| formula | space group | case | theory | DOS within ~0.4 eV of E_F [states/eV per atom] |
|---|---|---|---|---|
| trigonal Cu2Al3 | P-3m1, #164 | point defect Ca_Cu, on 1 of 12 sublattice sites | GGA-PBEsol | 0.298 |
| tetragonal Ta2IrB2 | P4/mbm, #127 | point defect V_Ir^{×}, supercell of 30 atoms | mTASK | 0.386 |